GaAl3P2Sb2 (P-4m2)
functional: RS-DDH
calculated E_g (direct): 1.392 eV

strontium oxide (SrO2) (C2/c)
functional: RPA@r²SCAN
ΔE_f: -2.16 eV/atom
measured: SrO2 (I4/mmm): formation enthalpy = -153.6 kcal/mol (298 K)

ZnPSe (Pmn2_1)
functional: MACE-MPA-0 (machine-learned potential)
Hill shear modulus: 18.63 GPa
E_VRH: 49.53 GPa
Poisson's ratio from the Hill-averaged bulk and shear moduli: 0.330
polycrystalline longitudinal sound velocity: 3.931 km/s
v_t (polycrystal): 1.982 km/s
Debye temperature from elastic constants: 241.9 K

CuGaSe2 (P-4m2)
functional: r2SCAN meta-GGA
single-crystal elastic constant C33: 97.91 GPa
single-crystal elastic constant C44: 43.72 GPa
Poisson's ratio from the Hill-averaged bulk and shear moduli: 0.302
polycrystalline longitudinal sound velocity: 4.524 km/s
v_t (polycrystal): 2.409 km/s
Debye temperature from elastic constants: 286.8 K
measured: CuGaSe2 (chalcopyrite, I-42d): Debye temperature = 275 K

MgO (Fm-3m), +1.5% uniaxial strain along [111], other dimensions held
functional: r2SCAN meta-GGA
mean distance to the closest neighbouring atom: 2.108 angstrom
shortest Mg–neighbor distance in the first coordination shell: 2.108 angstrom
longest Mg–X distance (X = first-shell neighbor): 2.108 angstrom

yttrium silicide (Y3Si2) (R-3m)
functional: optB88-vdW
ΔE_f: -0.40 eV/atom

GaAl3AsSb3 (R3m), ε_[1-100] = +3%, uniaxial
functional: r2SCAN meta-GGA
strain averaged over the two transverse directions: -0.672 %

Ca-Y-Ni compound CaYNi2 (P4/mmm), lattice parameters set to CaYPt2 values
functional: PET-OMat-S (machine-learned potential)
frequency of the lowest Γ-point optical mode (negative values denote imaginary frequencies): 74.00 1/cm